DFT results

- clean Si(001)-2×1, with its top layer of Sb, reaction Ga (adatom) + Sb (top layer) → Ga (top layer) + Sb (adatom) (incorporation of an adatom), 2.36 nm² cell: rev-vdW-DF2//r2SCAN+rVV10 (remark: not checked against measurements) incorporation energy (negative if favourable) 0.24 eV
- bare Ru(0001) surface, reaction [C2F3O2]* + Ru(tmm)(CO)3 → [C2F3O2]Ru(tmm)(CO)2* + CO (Ru(tmm)(CO)3 = tricarbonyl(trimethylenemethane)ruthenium) at a full inhibitor layer of CF3COOH (bound by CF3COOH → C2O2F3* + ½ H2; 6.3 per nm²), less one molecule per cell,, simulation cell cross-section 1.57 nm²: r2SCAN+rVV10 (remark: an unconfirmed saddle) Bader charge on the reacting O atom in the transition state -1.19 e, Bader charge on the reacting Ru atom in the transition state 0.92 e, Bader charge on the reacting C atom in the transition state 1.18 e
- amorphous InGaZnO4 of low density (4.75 g/cm³), Zn atom (bonded to 4 O; 3.99 Å from the defect) at an O vacancy (charge +2; the missing O was bonded to 2 In and 1 Ga; nearest metals In at 2.1 Å, In at 2.3 Å, Ga at 2.7 Å, Ga at 3.3 Å and Ga at 3.9 Å): r2SCAN meta-GGA (remark: not checked against measurements; a learned potential made the glass; without the cell's charged background, about 0.2 eV higher per unit of positive charge; with the core hole its sign may differ) Zn 1s binding energy shift without final-state effects, relative to the Zn average in the defect-free film -0.16 eV, Zn 1s binding energy shift in the initial-state approximation, relative to the same atom without the defect -0.05 eV
- the reaction SiIN(C(CH3)(NCH3))(CH3)* → SiN(C(CH3)(NCH3))(CH3)* + I* on Ni-terminated δ-Ni2Si(100) (axes b < a < c): harmonic transition-state theory on rev-vdW-DF2 (remark: this method missed its lab check on barriers; an adsorbate has partly split) log10(k$_{f}$/s⁻¹) at 200 °C 11.6, log10(k$_{f}$/s⁻¹) at 300 °C 11.7, log10(k$_{f}$/s⁻¹) at 400 °C 11.8
- a-In–Ga–Zn–O with cation ratio In:Ga:Zn = 1:3:6, O atom (neighbours Zn at 1.94 Å (which has 4 O), Zn at 1.97 Å (4 O), In at 2.04 Å (4 O); 2.31 Å from the defect) at interstitial H (charge 0; as H on metal; nearest metals Zn at 1.7 Å, In at 2.3 Å, Zn at 2.5 Å, Ga at 2.6 Å and Ga at 3.2 Å): HSE06 on r2SCAN geometries (remark: a learned potential made the glass; the structure isn't a minimum in HSE06; this form is never the stable one in HSE06) s contribution to the local spin moment in the PAW sphere 0.007 electrons, l = 1 projected spin population in the atom's PAW augmentation sphere 0.227 electrons
- a-SiO$_{2}$ terminated by OH at an areal density of 4.1 nm⁻², band of the antisymmetric Si-C stretch of CH3 bonded to Si (mixed with the rock of CH3 bonded to Si; skeletal bend at Si bonded to two C, N and O; one mode per cell) at the reacting site before the step O-H* + O-SiMe2(NMe2)* → (O)2SiMe2* + HNMe2 (earlier: SiMe2(NMe2)2 binds at O-H and loses NMe2 as HNMe2), supercell cross-section 1.5 nm²: rev-vdW-DF2 (remark: one small patch, and a learned potential made the glass) average bond length for the stretching mode 1.863 Å
- adsorbed XeF$_{2}$ on the hydroxylated ($\bar{1}$11) surface of monoclinic ZrO$_{2}$, with 4.5 bridging OH groups per nm², molecular adsorption, coverage 0.75 nm⁻²: RPBE-D3//r2SCAN+rVV10 (remark: not checked against measurements; at best metastable, as a reacted form is lower in r2SCAN+rVV10) ΔE$_{ads}$ (negative means binding) -0.51 eV
- pristine Cu(111), O atom (bonded to S, and to Cu of the surface) of intact adsorbed MeSO3H, at a coverage of 1.14/nm²: RPBE ΔSCF on r2SCAN+rVV10 geometries (remark: not checked against measurements) core-level O 1s binding-energy shift (relative to O bonded to S in gaseous MeSO3H, after adding the adsorbate-free surface's work function) -1.54 eV
- amorphous In-Ga mixed oxide with a molar In-to-Ga ratio of 1:2, In atom (bonded to 5 O; 3.50 Å from the defect) at an O vacancy holding two H (charge +2; as one H on metal and a hydroxyl; the missing O was bonded to 1 In and 2 Ga; nearest metals Ga at 1.8 Å, In at 2.1 Å, Ga at 2.2 Å, In at 3.3 Å and Ga at 3.6 Å): r2SCAN meta-GGA (remark: not checked against measurements; a learned potential made the glass; the structure isn't a minimum in HSE06; without the cell's charged background, about 0.2 eV higher per unit of positive charge; with the core hole its sign may differ) In 1s binding energy shift without final-state effects, relative to the In average in the defect-free film -0.03 eV, In 1s binding energy shift in the initial-state approximation, relative to the same atom without the defect -0.08 eV
- gas-phase reaction ZrCl3(OPh) → ZrCl3 + OPh: CCSD(T)//PBE0-D3(BJ) (remark: not checked against measurements) bond dissociation enthalpy at 298 K 414.9 kJ/mol
- Al$_{3}$Ni (space group Pnma), nickel interstitial (Ni$_{\mathrm{i}}$): r2SCAN + defect scattering theory (remark: not checked against measurements) isotropic average of the dilute-limit defect resistivity per at.% 11.0 μΩ cm per at.%, a-axis residual resistivity per atomic percent in the dilute limit 12.2 μΩ cm per at.%, dilute-limit defect resistivity per at.% for current along b 9.63 μΩ cm per at.%, Δρ$_{0}$,c per at.% in the dilute limit 11.0 μΩ cm per at.%
- gas-phase dissociation WMe3⁺ → WMe2 + CH3⁺: ωB97M-V//ωB97X-D3(BJ) (remark: not checked against measurements; a ground state's spin is unsure) reaction energy for dissociation at 0 K 5.84 eV
- acid dissociation [Ni(H$_{2}$O)$_{6}$]²⁺ ⇌ [Ni(OH)(H$_{2}$O)$_{5}$]⁺ + H⁺ in water: r2SCAN-D4/SMD//B3LYP-D4 with 12 explicit outer waters (remark: the same calculation in ωB97M-V/SMD missed its lab check; the method's mean absolute error on like measurements is 2.6 log units) acidity constant pK_a at 25 °C 4.5
- Σ41 (443)[1-10] symmetric tilt grain boundary in CsCl-type NiAl: PBEsol + Landauer transport (remark: the same calculation in r2SCAN missed its lab check on pure metals' clean boundaries) areal resistance 0.735 fΩ m², mean electron reflectance 44.2 %, Landauer conductance divided by cross-sectional area 0.6008 ×10¹⁵ S/m²
- Si(100)(2×1)-H, one H atop each dimer atom, etch step (*Si)2(*SiH)SiH + H2(g) → (*Si)(*SiH)SiH2 + *SiH (H2 breaking the Si-Si back bond), 1.18 nm^2 surface supercell: transition-state theory on HSE06-D3(BJ)//r2SCAN+rVV10 (remark: r2SCAN+rVV10 missed its lab check on barriers) log10 of the rate in s⁻¹ at which a free site reacts over the barrier with the gas at 1 Torr, 25 °C -38.8, log10 of the rate in s⁻¹ at which a free site reacts over the barrier with the gas at 1 Torr, 250 °C -20.4, log10 of the rate in s⁻¹ at which a free site reacts over the barrier with the gas at 1 Torr, 600 °C -10.6
- cobalt monosilicide (CoSi) (space group P2$_{1}$3), chlorine-on-silicon substitution (Cl$_{\mathrm{Si}}$): LAK + defect scattering theory (remark: not checked against measurements; only the initial slope, as a whole at.% may add far less; may not be converged with the cell's size) residual resistivity increase per at.% of defects, dilute limit 833 μΩ cm per at.%
- gaseous VCl, name: vanadium monochloride: ωB97M-V//ωB97X-D3(BJ) V 4s component of the MO hosting the attached electron after geometry relaxation of the anion 79 %, excess-electron MO fraction outside the free atoms' occupied AO shells (optimized anion) 14 %, r.m.s. radius of the attached electron's orbital in the geometry-optimised anion 2.5 Å
- reaction Mo(acac)3* + O* → Mo(acac)2* + CH3C(O)2CHC(CH3)O* on Mo(110), acac: acetylacetonate: optB88-vdW//rev-vdW-DF2 (remark: this method puts whole depositions too far uphill) ΔE$_{r}$ (each adsorbed species calculated separately) 0.42 eV
- the gas-phase abstraction HfCl4 + SiH3 → HfCl3 + SiH3Cl: CCSD(T)//ωB97X-D3(BJ) (remark: the same calculation in ωB97M-V missed its lab check on activation energies; the saddle lies below the separated products; strong spin-orbit coupling is left out; its basis overbinds saddles with such heavy atoms, so the barrier is probably too low) activation enthalpy at 298 K relative to the separated reactants on the doublet surface 35.7 kJ/mol
- rutile tin dioxide (space group P4$_{2}$/mnm), magnesium-on-tin substitution (Mg$_{\mathrm{Sn}}$), charge +1, spin 3/2, about Cs symmetry, nucleus: Sn with 6 O at 2.02 to 2.08 Å, 4.26 Å from the atom with the most spin, mean of 2 alike: HSE06 hybrid DFT (remark: a lower, rearranged state exists; the ground state is unsure; the isotropic part lacks core polarization) ¹¹⁹Sn isotropic hyperfine parameter 7.58 MHz, ¹¹⁹Sn dipolar hyperfine coupling T (A∥ = a$_{iso}$ + 2T) -0.16 MHz
- adsorbed Ru cluster of size n = 2 on W(110), most stable structure located, not reacted with the substrate: RPBE (remark: the same calculation in r2SCAN+rVV10 missed its lab check) energy per atom to break the cluster up completely into isolated adatoms on the surface -0.08 eV, reaction energy for cluster(N) → cluster(N−1) + isolated adatom, all adsorbed -0.16 eV, formation energy per metal atom (reference: bulk metal) -0.07 eV, mean adsorption energy per atom relative to free atoms (positive = exothermic) 6.05 eV
- amorphous In-Zn mixed oxide with a molar In-to-Zn ratio of 1:1, O atom (bonded to 2 In and 2 Zn at 2.02 to 2.20 Å) (the lower in coupling of 2 such), defect-free, melt-quenched sample 1: LAK on r2SCAN geometries (remark: such values missed their lab check; a learned potential made the glass) ¹⁷O quadrupole coupling constant (C_Q) -3.03 MHz
- glassy Ga$_{2}$O$_{3}$, one H2O molecule: transition-state theory on r2SCAN+rVV10 (remark: not checked against measurements; a learned potential made the glass; for the intact gas, which may also react with the glass; may be too low, as a cell with no path isn't counted; uncertain by an order of magnitude or more; a real film may be far more permeable; in some cells the gas reacts beyond the saddle, or one of the path's saddles is unconfirmed, so the barrier may be too low) log10 of the permeability in mol/(m s Pa) (dilute gas, 25 °C, median from one cell) -53.4, log10 of the permeability in mol/(m s Pa) (dilute gas, 200 °C, median from one cell) -39.8, log10 of the permeability in mol/(m s Pa) (dilute gas, 400 °C, median from one cell) -32.9
- [Ga(C$_{2}$HO$_{4}$)(H$_{2}$O)$_{5}$]²⁺ = [Ga(C$_{2}$O$_{4}$)(H$_{2}$O)$_{4}$]⁺ + H$_{2}$O + H⁺ (aqueous), ligand, in any protonation state: oxalate: LC-ωPBE-D3(BJ)/SMD//B3LYP-D4 with no outer waters and a literature proton hydration energy (remark: the same calculation in ωB97M-V/SMD missed its lab check; the method's mean absolute error on like measurements is 4.1 log units) acidity constant pK_a at 25 °C -7.5
- SiH$_{2}$(NH$_{2}$)(NHSiH$_{3}$) + H$_{2}$O → SiH$_{2}$(OH)(NH$_{2}$) + SiH$_{3}$(NH$_{2}$) (in water), 1 molar in pure water, molecules treated as undissociated, explicit solvent omitted: LC-ωPBE-D3(BJ)/SMD//B3LYP-D4 (remark: checked against only a few measurements) Gibbs free energy of reaction at 25 °C -36.1 kJ/mol
- Si3N4, recoiling Si atom, β-Si3N4 structure, bonded to 4 N, 182-atom cell at 0 K, kicked about 3° off [11-20], 25° from pointing at a bonded neighbour, on a line that passes 0.7 Å from the N atom 1.6 Å ahead, one trajectory after a recoil of 39.1 eV: HSE06 on r2SCAN geometries (remark: not checked against measurements) stored energy of the relaxed damage 10.04 eV
- aluminum nitride (AlN) (space group P6$_{3}$mc), Cd substituting for Al at an IDB*-type inversion domain boundary on (10$\bar{1}$0), defect charge of -1: HSE06 on r2SCAN geometries (remark: not checked against measurements) segregation energy at the site closest to the fault plane (negative = bound) -0.010 eV, minimum segregation energy among sites near the fault, negative if attractive -0.044 eV
- α-AlF3(01-12) with one added AlF3 unit, reaction Al* + 3 F* + 3 Hhfac(g) → Al(hfac)3(g) + 3 HF(g) at the added Al atom (originally bonded to 5 F), 1.92 nm² cell: rev-vdW-DF2//r2SCAN+rVV10 (remark: r2SCAN+rVV10 missed its lab check on which materials etch) overall ΔE per removed atom 1.63 eV
- hafnium oxide (HfO$_{2}$) (space group Pca2$_{1}$), iridium-on-hafnium substitution (Ir$_{\mathrm{Hf}}$): HSE06 hybrid DFT (remark: spin-orbit coupling matters here, and is left out; less sure for a partly filled d or f shell; the host's gap may be too narrow) (-3/-1) CTL above the VBM 4.17 eV, (-3/-1) CTL below the CBM 1.90 eV
- dissociative electron ionisation of an isolated GaOCl molecule into GaO⁺, atomic chlorine and 2 outgoing electrons: PBE0-D3(BJ)//ωB97X-D3(BJ) (remark: not checked against measurements) reaction threshold energy from thermochemistry at 0 K 13.41 eV
- amorphous In-Zn oxide (In:Zn = 1:3), O atom (bonded to 1 In and 3 Zn; 3.10 Å from the defect) at an O vacancy (charge +2; the missing O was bonded to 2 In and 2 Zn; nearest metals Zn at 1.8 Å, Zn at 2.4 Å, In at 2.6 Å, Zn at 2.6 Å and In at 2.7 Å): r2SCAN meta-GGA (remark: not checked against measurements; a learned potential made the glass; without the cell's charged background, about 0.2 eV higher per unit of positive charge; with the core hole its sign may differ) O 1s binding energy shift without final-state effects, relative to the O average in the defect-free film 0.68 eV, O 1s binding energy shift in the initial-state approximation, relative to the same atom without the defect 0.09 eV
- the second intermediate in the aqueous cleavage of the Si-N bond of Si(NH2)-NH at a corner of the cage Si4(NH)6, whose other corners bear H (a cluster model of silicon nitride) by HF2⁻, 3 further explicit waters, etchant at 1 mol/L, associative path; at this point: adduct: ωB97M-V/SMD//B3LYP-D4 Si-N WBO (bond to leaving group) 0.35, q$_{IAO}$(central Si) 1.76 e, charge of the departing N atom in the intrinsic atomic orbital basis -0.96 e, WBI of the newly formed Si–F bond 0.49